* decomposition of chemisorbed or physisorbed NiF2 to surface-bound NiF and F on Ni/Si-terminated NiSi(111): harmonic transition-state theory on RPBE//rev-vdW-DF2 (remark: the saddle has no imaginary mode on a rigid slab; the surface itself rearranges; the barrier may be too low, as DFT didn't follow the whole path) log10 k_f(200 °C) in s⁻¹ 12.1, log10 k_f(300 °C) in s⁻¹ 12.2, log10 k_f(400 °C) in s⁻¹ 12.3
* surface step ScBr2* + H* → ScBr* + HBr* on the Al/Sc-terminated (111) face of Al3Sc: harmonic transition-state theory on optB88-vdW//rev-vdW-DF2 (remark: the same calculation in rev-vdW-DF2 missed its lab check on barriers; no saddle was found on the path) 200 °C forward rate constant per site at unit coverages, log10(k/s⁻¹) -16.7, 300 °C forward rate constant per site at unit coverages, log10(k/s⁻¹) -11.2, 400 °C forward rate constant per site at unit coverages, log10(k/s⁻¹) -7.2, 300 °C reverse rate constant per site at unit coverages, log10(k/s⁻¹) 12.4
* chlorine-passivated Si0.5Ge0.5(100)-(2×1) surface with a single Cl on every dimer atom, reaction BCl3 → BCl2* + Cl* (with further changes of bonds, opening one of the surface's Si-Ge bonds), 1.22 nm² slab cell, gas phase at 10 Pa: transition-state theory on rev-vdW-DF2//r2SCAN+rVV10 (remark: this method missed its lab check on sticking probabilities; one random arrangement of the alloy) Arrhenius activation energy of the surface reaction starting from the adsorbed state at 250 °C 1.71 eV, log10(k/s⁻¹) from the adsorbed state at 250 °C -4.9, log10 of the site-normalised forward rate (s⁻¹) at 250 °C, reverse step neglected -14.7
* unsupported 8-cation-layer (011) slab cleaved from ferroelectric o-ZrO2 (Pca21), polar c axis, coverage of 3 HF per 38 Å² on each face: r2SCAN+rVV10 (remark: the same calculation in HSE06 missed its lab check; sensitive to the arrangement of H; the k-mesh can miss a band edge) ionization energy from the bulk VBM at the positive polar surface 6.96 eV, ionization energy from the bulk VBM at the negative polar surface 8.33 eV
* uncharged aqueous species [Mn(HO2)(OH)(H2O)4], octahedral, sextet, ligand bound by 1 O, protonated at O; ligand, in any protonation state: peroxide: B3LYP-D4/C-PCM with no outer waters oxygen–hydrogen bond length for the most positive hydrogen 0.971 Å, zero-point vibrational energy (ZPVE) 323.6 kJ/mol, coordination number of Mn 6
* amorphous phase of In-Ga-Zn-O with 4:1:1 cation stoichiometry, H atom (of a hydroxyl; nearest O at 0.984 and 1.81 Å; its O has In at 2.12 Å (which has 5 O), In at 2.21 Å (6 O), Zn at 2.36 Å (5 O)) at interstitial H (charge +1; as a hydroxyl; nearest metals Ga at 2.5 Å, In at 2.5 Å, In at 2.5 Å, Zn at 2.7 Å and In at 3.3 Å): LAK on r2SCAN geometries (remark: such values missed their lab check, which had only other elements; a learned potential made the glass) ²H C_Q 0.237 MHz, EFG asymmetry parameter η 0.07
* the gas-phase dissociative electron attachment e⁻ + Se(SH) → Se⁻ + SH: ωB97M-V//ωB97X-D3(BJ) (remark: not checked against measurements) reaction threshold energy from thermochemistry at 0 K 0.70 eV
* Pd2Sn (Pnma), r2SCAN structure, axes b < a < c: r2SCAN v_F (Fermi-surface average) 7.11 ×10⁵ m/s
* gaseous FeCl2(CO)4, name: tetracarbonyldichloroiron: ωB97X-D3(BJ) Hirshfeld charge q(Fe) 0.00 e, net charge on each Cl atom from Hirshfeld population analysis -0.27 e, Hirshfeld charge per carbonyl ligand 0.14 e
* amorphous InGaZnO4 (cooled at 3 K/ps), In atom (bonded to 5 O; 3.40 Å from the defect) at interstitial H (charge -1; as H on metal; nearest metals Zn at 1.6 Å, Ga at 2.0 Å, Zn at 2.2 Å, Zn at 2.8 Å and Ga at 2.9 Å): r2SCAN (remark: such values missed their lab check, which had only other elements; a learned potential made the glass; usually not the lowest form at this charge) C_Q (e²qQ/h) of ¹¹⁵In -269 MHz, EFG asymmetry parameter η 0.82
* α-cristobalite SiO2(101) with 4.9 Q3 silanols per nm², etch step (*CH2)(*O)2SiF + H(g) → (*O)2SiF• + *CH3 (H• breaking the Si-C back bond, from the C side; CH2 in place of one of the site's O neighbours), surface area of 1.63 nm² per cell: rev-vdW-DF2//r2SCAN+rVV10 (remark: not checked against measurements) adsorption energy of the reactant in the initial state, negative when bound -0.06 eV
* amorphous In-Ga oxide (In:Ga = 1:1), O atom (neighbours In at 2.14 Å (which has 6 O), In at 2.17 Å (6 O), In at 2.21 Å (5 O), In at 2.22 Å (5 O); 3.46 Å from the defect) at an O vacancy holding one H (charge +1; as H on metal; the missing O was bonded to 4 In; nearest metals In at 2.2 Å, In at 2.3 Å, In at 2.4 Å, In at 2.5 Å and In at 3.7 Å): LAK ΔSCF on r2SCAN geometries (remark: not checked against measurements; a learned potential made the glass; without the cell's charged background, about 0.2 eV higher per unit of positive charge) oxygen 1s core-level binding energy minus its mean value in the film without defects 0.16 eV
* adsorbed CHCCHCCF2 on Al-terminated θ-CuAl2(001): rev-vdW-DF2 (remark: this method missed its lab check on binding energies) harmonic Gibbs free energy of adsorption at 10 Pa and 200 °C -2.34 eV, harmonic Gibbs free energy of adsorption at 10 Pa and 300 °C -2.02 eV, harmonic Gibbs free energy of adsorption at 10 Pa and 400 °C -1.71 eV
* isolated neutral Li–Tl atom pair, lowest potential curve found, separated-atom asymptote set to zero: scalar-relativistic LDA (remark: not checked against measurements) V(r = 0.4 Å) 778.2 eV, V(r = 0.45 Å) 561.8 eV, V(r = 0.5 Å) 415.3 eV, V(r = 0.6 Å) 241.1 eV
* Al (aluminum) (Fm-3m), Mo-O pair (Mo on Al's site and interstitial O), 108-atom host supercell: r2SCAN (remark: not checked against measurements; may not be converged with the k-mesh; only an order of magnitude, with no vibrational entropy) log₁₀ K_pair at 100 °C (dilute-limit equilibrium ratio of pair concentration to the product of isolated-solute concentrations, all per host atom) 1.9, log₁₀ K_pair at 400 °C (dilute-limit equilibrium ratio of pair concentration to the product of isolated-solute concentrations, all per host atom) 1.6
* alpha-silicon nitride, iron-on-silicon substitution (FeSi), substitutional on Wyckoff letter c (multiplicity 6), nitrogen coordination number 4, mean neighbour distance 1.74 Å: HSE06 (remark: this method missed its lab check on levels) luminescence band width at 300 K for capture of a hole by the defect with charge -2 0.63 eV
* the gas-phase dissociative electron attachment e⁻ + GeMe3(NEt2) → GeMe3⁻ + NEt2: B2GP-PLYP-D3(BJ)//ωB97X-D3(BJ) (remark: not checked against measurements) reaction threshold energy from thermochemistry at 0 K 2.08 eV
* TiN(001)/monoclinic ZrO2(010)/TiN(001) capacitor with excess oxygen (5.5 atoms/nm²), C on O's site (0.8 Å outside the electrode's outer plane; nearest its centre are C at 0.0 Å, N at 1.3 Å and Ti at 1.9 Å) in a stack: PBEsol on r2SCAN geometries (remark: atoms' shifts narrowly missed their lab check; one small model of the interface; includes a wider rearrangement of the stack; atoms move off their sites) change in initial-state O 1s binding energy caused by the defect at one atom 2.7 Å from its centre -0.01 eV, defect-induced O 1s XPS binding energy shift in the initial-state approximation for the one atom of the lower-valued of 2 types located 2.8 Å from the center of the defect -0.38 eV, initial-state O 1s core-level shift (CLS) in binding energy due to the defect for a single atom at 2.8 Å from its centre (higher in value of 2 inequivalent sites there) 0.18 eV, change in initial-state N 1s binding energy caused by the defect at one atom 2.8 Å from its centre -0.19 eV, change in initial-state N 1s binding energy caused by the defect at one atom 2.9 Å from its centre -0.33 eV, change in initial-state Ti 2p binding energy caused by the defect at one atom 3.1 Å from its centre -0.08 eV
* pseudomorphic Zn on W(100): r2SCAN+rVV10 epitaxial strain relative to bcc (100) at the same volume per atom (positive = tensile) 3.6 %
* wurtzite GaN alloyed with Dy at 8.33% of the cation sites, zero external stress, random alloy modelled by one Ga44Dy4N48 SQS: HSE06 (remark: not checked against measurements) lattice parameter a 3.240 Å, c 5.218 Å
* the reaction SiFI* → SiI* + F* on Si/Ti-terminated C54-TiSi2(131) (axes a < b < c): optB88-vdW//rev-vdW-DF2 (remark: the same calculation in rev-vdW-DF2 missed its lab check) activation energy from the adsorbed reactant 0.12 eV
* isolated neutral Br–Bi atom pair, energy: CM frame, scattering: classical, potential: repulsive part, state: lowest found: scalar-relativistic r2SCAN (remark: not checked against measurements) cross section for momentum transfer at an energy of 100 eV 5.51 Å², cross section for momentum transfer at an energy of 300 eV 3.50 Å², cross section for momentum transfer at an energy of 1000 eV 1.98 Å², cross section for momentum transfer at an energy of 3000 eV 1.08 Å²
* a fault with a vector of about [0.58 -0.66 0.5], which began as the Rh-rich antiphase boundary on (2 1 0) with displacement vector 1/2[1 -1 1] in CsCl-type RhAl: PBEsol + Landauer transport (remark: the same calculation in r2SCAN missed its lab check on pure metals' clean boundaries; it slid to another displacement vector as it relaxed) Sharvin-corrected specific resistance 1.33 fΩ m², mean electron reflection probability 37.3 %, Landauer conductance per unit area 0.2803 ×10¹⁵ S/m²
* interstitial H near the interface of nitrided SiO2 on 4H-SiC(11-20), 5.3 Å into the 4H-SiC from interface 2, bonded to 1 C + 1 Si at charge +1, bonded to 4 Si at charge -1: HSE06 (remark: one site in one model; its depth differs with its charge; this method missed its lab check; includes rebonding) mass-weighted displacement ΔQ between charge states +1 and -1 3.9 amu^½ Å
* a-InZnO (In:Zn = 1:3), H atom (neighbours Zn at 1.64 Å (which has 3 O), In at 1.89 Å (5 O); nearest O at 2.59 and 2.64 Å) at an O vacancy holding one H (charge -1; as H on metal; the missing O was bonded to 2 In and 2 Zn; nearest metals Zn at 1.8 Å, In at 2.0 Å, In at 2.3 Å, Zn at 2.4 Å and Zn at 3.3 Å): LAK on r2SCAN geometries (remark: such values missed their lab check, which had only other elements; a learned potential made the glass; it may ionize in a larger cell; metals trap two of the electrons, and in HSE06 such forms are almost never as stable as charge +1) ²H C_Q 0.078 MHz, EFG asymmetry parameter η 0.18
* 4H-silicon carbide, iron-on-silicon substitution (FeSi), 4H polytype, charge -2, spin 2, on the hexagonal site of Si, about Cs symmetry, nucleus: Si with 4 C at 1.81 to 1.91 Å, 3.08 Å from the atom with the most spin: DD-PBE0 on HSE06 geometries (remark: sensitive to the k-mesh; the isotropic part lacks core polarization) ²⁹Si isotropic hf coupling (A_xx + A_yy + A_zz)/3 -5.59 MHz, ²⁹Si anisotropic HFCC A_aniso (A∥ = A_iso + 2A_aniso) -0.56 MHz
* amorphous phase of In-Ga-Zn-O with 10:1:1 cation stoichiometry, In atom (bonded to 5 O at 2.08 to 2.22 Å), sample 3, generated by quenching, no defect introduced: HSE06 on r2SCAN geometries (remark: such values missed their lab check, which had only other elements; a learned potential made the glass) C_Q (e²qQ/h) of ¹¹⁵In 135 MHz
* unsupported 8-cation-layer (101) slab cleaved from ferroelectric o-HfO2 (Pca21), polar along c, added Cl⁻/H⁺ ion pairs at 1 per 36 Å² cell, anion on the positive face and cation on the negative: r2SCAN+rVV10 (remark: not checked against measurements) percentage change from bulk in the separation of cation layers 1 and 2 (labelled from the positively polarised face) -10.3 %, percentage change from bulk in the separation of cation layers 2 and 3 (labelled from the positively polarised face) 3.7 %, percentage change from bulk in the separation of cation layers 3 and 4 (labelled from the positively polarised face) -3.1 %, percentage change from bulk in the separation of cation layers 4 and 5 (labelled from the positively polarised face) 2.3 %, percentage change from bulk in the separation of cation layers 5 and 6 (labelled from the positively polarised face) -2.2 %, percentage change from bulk in the separation of cation layers 6 and 7 (labelled from the positively polarised face) 5.5 %
* wurtzite Al0.67Sc0.33N with P on 8.33% of the anion sites, stress-free, one quasi-random Al32Sc16P4N44 cell: r2SCAN (remark: not checked against measurements) lattice parameter a 3.321 Å, c 5.105 Å
* Bi-doped SnO2 (P42/mnm, 6.25% of Sn sites substituted, 1.7×10²¹ cm⁻³), periodic neutral impurities, r2SCAN lattice of the undoped host, spin-orbit coupling neglected: LAK on r2SCAN geometries (remark: not checked against measurements; its carriers are neither clearly free nor bound) VBM shift upon doping, with host-core alignment -0.027 eV, unfolded spectral weight of the valence band maximum 99 %, atom-projected weight of Bi at the valence band edge E_V 0.0 %, VBM exchange splitting ΔE_ex (minority − majority) 0.033 eV
* metathesis reaction SiHCl3 + Al(C2H5)3 → SiHCl2CH2CH3 + Al(C2H5)2Cl in the gas phase: PW6B95-D3(BJ)//ωB97X-D3(BJ) (remark: not checked against measurements) enthalpy change from reactants to products at 298 K -104.3 kJ/mol
* diffusion of the Si self-interstitial along the coincidence interface of tetragonal WSi2(110) with Si-terminated 3C-SiC(111), matched at 4:9 surface cells, rotated by 0.2°, SiC strained by -1.7% and -2.5%: RPBE (remark: the same calculation in r2SCAN missed its lab check; an idealized interface) segregation energy of the defect from the WSi2 lattice interior (negative = trapped at the boundary) -3.75 eV